DFT results

At the rev-vdW-DF2 level, the band of the O-H stretch of weakly hydrogen-bonded OH bonded to Si (the higher in wavenumber of 2 such; 2 modes per cell) at the reacting site after the step Sn-O-H* + HfCl4 → Sn-O-HfCl3* + HCl (earlier: SnCl4 binds at O-H and loses Cl as HCl, then H2O replaces the grafted group's Cl with OH, releasing HCl (three times)) on (101) surface of α-cristobalite SiO₂ with 4.9 Q³ silanols/nm² (simulation cell of 1.6 nm²) (remark: not checked against measurements; the product may have lower forms) shows a per-cell infrared absorption intensity for light polarized normal to the surface of 23 km/mol.
According to DFT (PBEsol), the band of the O-H stretch of OH bonded to Si (one mode per cell) at the reacting site after the step H2O(g) → OH* + H* (at the two atoms of one dimer (bare Si and bare Ge)) on Si(001)-2×1 surface without adsorbates (simulation cell of 2.4 nm²) (remark: not checked against measurements; the product may have lower forms; rough, from few k-points) has an in-plane IR intensity per cell (x + y) of 100 km/mol.
At the rev-vdW-DF2 level, the band of the symmetric N-H stretch of weakly hydrogen-bonded NH2 bonded to Hf and Si (one mode per cell) at the reacting site before the step N-H* + N-HfCl3* → (N)2HfCl2* + HCl (earlier: HfCl4 binds at N-H and loses Cl as HCl) on β-Si3N4(0001) with 6.0 NH2 and 6.0 NH per nm² (1.5 nm² cell) (remark: not checked against measurements) shows a per-cell infrared absorption intensity for light polarized normal to the surface of 0.2 km/mol.